Crystal & Space group & System & Theory & Remark & Result \\
\hline
GaAl2N3 & P3m1 & +3% shear strain between [11-20] and [1-100] & DFT (PBEsol) & without LO-TO splitting & highest zone-center phonon 773 cm⁻¹ \\
CoZrH$_3$ & Cmcm, #63 & - & rev-vdW-DF2 & - & volume 8 Å³ per atom \\